DFT results

ZrLu2O5 (space group I-4m2, no. 119)
functional: DFT-r2SCAN
ΔEf: -3.68 eV atom⁻¹

Mn2ZnSiS5 (space group Pmn2_1, no. 31)
functional: r²SCAN+rVV10
maximum local magnetic moment: 4.34 μB
Js: 0.00 T
energy advantage of parallel spin alignment over the best alternative arrangement: -67 meV per magnetic atom

Sn2MgAs2 (space group R-3m, no. 166)
functional: DFT-r2SCAN
volume: 24.1 Å³/atom

Sc2PdO4 (space group Cmce, no. 64)
functional: DFT-r2SCAN
ΔEf: -2.83 eV atom⁻¹

Zr2K2Rb4Se2BrClF8 (space group P4mm, no. 99)
functional: DFT-r2SCAN
shear modulus G: 10 GPa
modulus of elasticity: 26 GPa

Sn2Mn4NbTa (space group P4/mmm, no. 123)
functional: DFT-r2SCAN
volume: 16.4 Å³/atom

MnSc3C4 (space group Immm, no. 71)
functional: DFT-r2SCAN
volume: 11.4 Å³/atom

Al3Pt2Si (space group Pmma, no. 51)
functional: DFT-r2SCAN
net magnetization: 0.00 μB per atom

TaFe2Si (space group Fm-3m, no. 225), double counting: fixed, bands: pbesol, kelvin: 600
functional: PBEsol+DMFT at 600 K with a fixed double counting
magnetic-ion character at the poorer band edge in DMFT, set to 0 if gapless or if a wide band determines the gap: 0.00 %

ReCN (space group P-6m2, no. 187)
functional: DFT-r2SCAN
D_calc: 12.49 g/cm³
energy above the lowest-energy combination of other phases: 188 meV/atom

Nb8Co4C9 (space group C2/m)
functional: DFT-PBEsol
shear modulus G: 149 GPa
modulus of elasticity: 374 GPa

Fe2ScGe (space group P6_3/mmc, no. 194)
functional: DFT-r2SCAN
volume: 15.9 Å³/atom